Calculated properties

zinc-blende ZnSe in F-43m, #216, indium-vacancy pair (In_Zn–V_Se), charge +1, atom: Se with 3 Zn at 2.43 to 2.47 Å and 1 In at 2.84 Å, 2.8 Å from the defect by r²SCAN ΔSCF (remark: such values missed their lab check, which had only other elements) → Se 3d core-electron binding energy shift (ΔCEBE) relative to the pristine lattice 0.05 eV, initial-state contribution to the Se 3d core-level shift relative to the perfect crystal 0.14 eV, screening contribution to the Se 3d binding-energy shift with respect to the pristine crystal -0.09 eV
diamond cubic silicon in Fd-3m, #227, gold-selenium pair (Au_Si–Se_Si), charge -1, atom: Se with 3 Si at 2.42 Å and 1 Au at 2.73 Å, part of the defect by r²SCAN ΔSCF (remark: such values missed their lab check, which had only other elements; one k-point can split like atoms by about 0.3 eV; less sure, as charge may have moved towards the hole) → Se 3d core-level binding energy shift relative to substitutional Se on the Si site in charge state 0 0.04 eV, core-hole screening contribution to the Se 3d binding-energy shift with respect to substitutional Se_Si with charge 0 0.21 eV